Task: estimate the DFT (r2SCAN) result for LaRhIrGe2 (I-4m2) (remark: metallic, and in good metals electrons carry most of the heat).
Answer: Pugh's ratio B/G 1.68, longitudinal wave velocity 4.83 km s⁻¹, speed of sound (transverse waves) 2.78 km s⁻¹, v_m 3.09 km s⁻¹, θ_D 346 K and glass limit of κ_lat 0.82 W/mK

Q: What does DFT (r2SCAN) give for monoclinic CoZr2S4 (Cm)?
A: The effective electron mass at 14° to the a* axis is 0.38 m0, the electron m* (∥ b) is 0.84 m0 and the electron effective mass at 14° from the c axis is 1.1 m0.

Q: What does r²SCAN+rVV10 give for monoclinic TlYBr4 (C2/m)?
A: The E_form is -1.71 eV atom⁻¹.

Task: estimate the DFT (r2SCAN) result for rhombohedral Bi6O8S (R-3).
Answer: shear modulus of elasticity 22.2 GPa, tensile modulus 47.2 GPa, Poisson's ratio ν 0.06, theoretical density 8.37 g cm⁻³, bulk modulus 18.0 GPa and A^U 0.65

Q: What does DFT (r2SCAN) give for orthorhombic Ag3Zn2 (Fdd2)?
A: The V_zz at the Zn nucleus is 1.30 ×10²¹ V/m², the Zn quadrupolar asymmetry parameter η_Q is 0.67, the magnitude of e²qQ/h at the Zn site is 3.83 MHz and the Zn NQR frequency ν_NQR (highest line) is 1.07 MHz.

Q: What does DFT (r2SCAN) give for NbMnP2 (Pnma)?
A: The C44 is 106 GPa, the C55 is 80.2 GPa and the C66 is 135 GPa.

Task: estimate the r²SCAN+rVV10 result for monoclinic C6H5N5 (Cc).
Answer: C46 13.1 GPa

Task: estimate the DFT (r2SCAN) result for Pd6CuIn (P4/mmm).
Answer: interband ε_2 at 3 eV 9.2 and interband ε_2 at 5 eV 6.4

Q: What does DFT (r2SCAN) give for hexagonal Nb4SnB2As (P-6m2)?
A: The unscreened plasma frequency is 3.44 eV, the root-mean-square Fermi velocity is 4.45 ×10⁵ m/s, the interconnect figure of merit ρλ is 20.0 ×10⁻¹⁶ Ω m², the lowest free-carrier plasma energy is 3.39 eV, the maximum plasma energy ħω_p is 3.47 eV and the ρλ product along the best axis is 18.8 ×10⁻¹⁶ Ω m².

Task: estimate the r²SCAN+U result for Eu2NbVO6 (P21/c).
Answer: V_zz at the Eu nucleus -9.15 ×10²¹ V/m², Eu quadrupolar asymmetry parameter η_Q 0.33, magnitude of e²qQ/h at the Eu site 200 MHz, Eu NQR frequency ν_NQR (highest line) 58.7 MHz, V_zz at the Nb nucleus -1.63 ×10²¹ V/m² and Nb quadrupolar asymmetry parameter η_Q 0.28

Task: estimate the r²SCAN+rVV10 result for rhombohedral K2CaGeCl6 (R3).
Answer: in-plane (ab) hole effective mass 2.0 m0 and m*_h,∥c 1.9 m0

Task: estimate the DFT (r2SCAN) result for triclinic Pr2SiO4(CO3) (P-1).
Answer: effective mass of holes in a direction inclined at 21° to [111] 1.5 m0, effective mass of holes in a direction inclined at 8° to [1−1−1] 5.4 m0 and effective mass of holes in a direction inclined at 26° to [1−11] 7.9 m0